{"formula": "Au7Ca3Ge4", "sg": "Imm2", "xc": "r2SCAN meta-GGA", "volume [Å³/atom]": 20}